First-principles data

RPBE on rescaled r2SCAN geometries run on TaC (tantalum(IV) carbide) (space group Fm-3m, #225), iodine at an interstitial site (I(i)), kick-out configuration with I on the C site, in equilibrium with 1 bar HI and 1 bar H2, provided no compound precipitates (remark: not checked against measurements; the small cell strains the interstitial, raising its energy) finished: log₁₀ ceq (dissolved I atoms per host atom, T = 100 °C) = -195.8, log₁₀ ceq (dissolved I atoms per host atom, T = 400 °C) = -110.8, log₁₀ ceq (dissolved I atoms per host atom, T = 800 °C) = -71.3
PBEsol on rescaled r2SCAN geometries run on CoSi (cobalt monosilicide) (space group P2_13, #198), iodine at an interstitial site (I(i)), I on the Si site with the host atom pushed off it, p(I2) = 1 bar, assuming no compound formation (remark: not checked against measurements; the small cell strains the interstitial, raising its energy) finished: log₁₀ ceq (dissolved I atoms per host atom, T = 100 °C) = -155.5, log₁₀ ceq (dissolved I atoms per host atom, T = 400 °C) = -88.4, log₁₀ ceq (dissolved I atoms per host atom, T = 800 °C) = -57.3
r2SCAN meta-GGA run on TaN (tantalum(III) nitride) (space group P-6m2, #187), iodine at an interstitial site (I(i)), I on the N site with the host atom pushed off it, p(I2) = 1 bar, assuming no compound formation (remark: not checked against measurements; the small cell strains the interstitial, raising its energy) finished: log₁₀ ceq (dissolved I atoms per host atom, T = 100 °C) = -222.9, log₁₀ ceq (dissolved I atoms per host atom, T = 400 °C) = -125.9, log₁₀ ceq (dissolved I atoms per host atom, T = 800 °C) = -80.9
PBEsol on rescaled r2SCAN geometries run on RuAl (space group Pm-3m), interstitial I, I takes a site of Al and pushes that atom out, under 1 bar of I2, if no compound forms (remark: not checked against measurements; the lowest interstitial has a host atom off its site, which may take a high barrier to reach; the small cell strains the interstitial, raising its energy) finished: log₁₀ ceq (dissolved I atoms per host atom, T = 100 °C) = -109.7, log₁₀ ceq (dissolved I atoms per host atom, T = 400 °C) = -62.8, log₁₀ ceq (dissolved I atoms per host atom, T = 800 °C) = -41.0